Crystal & Theory & Remark & Result \\
\hline
elementary step CH$_2$N* + * → HCN* + H* on Ru(10-11) & harmonic transition-state theory on rev-vdW-DF2 & this method missed its lab check on barriers & log10 of the forward rate constant in s⁻¹ (200 °C) 10.0; log10 of the forward rate constant in s⁻¹ (300 °C) 10.6; log10 of the forward rate constant in s⁻¹ (400 °C) 11.0; log10 of the backward rate constant in s⁻¹ (300 °C, per site at unit coverages) 6.8 \\
elementary step CH$_3$CH* + * → CH$_2$CH* + H* on Mo(321) & harmonic transition-state theory on r2SCAN+rVV10//rev-vdW-DF2 & the same calculation in rev-vdW-DF2 missed its lab check on barriers & log10 of the forward rate constant in s⁻¹ (200 °C) 11.8; log10 of the forward rate constant in s⁻¹ (300 °C) 12.0; log10 of the forward rate constant in s⁻¹ (400 °C) 12.2; log10 of the backward rate constant in s⁻¹ (300 °C, per site at unit coverages) 3.1 \\
the reaction RhH(CO)4* → RhH(CO)3* + CO* on Rh(111) & harmonic transition-state theory on rev-vdW-DF2 & this method missed its lab check on barriers; a bond is so stretched that an adsorbate may be little more than its pieces; the barrier may be far too high, as the path may not begin at the reactant's lowest pose; it probably has a faster way to split & log10 of the forward rate constant in s⁻¹ (200 °C) 8.8; log10 of the forward rate constant in s⁻¹ (300 °C) 9.4; log10 of the forward rate constant in s⁻¹ (400 °C) 9.9 \\
elementary step SiHCl$_2$* + * → SiHCl* + Cl* on Ir(111) & harmonic transition-state theory on rev-vdW-DF2 & this method missed its lab check on barriers & log10 of the forward rate constant in s⁻¹ (200 °C) 9.4; log10 of the forward rate constant in s⁻¹ (300 °C) 9.9; log10 of the forward rate constant in s⁻¹ (400 °C) 10.3; log10 of the backward rate constant in s⁻¹ (300 °C, per site at unit coverages) 6.2 \\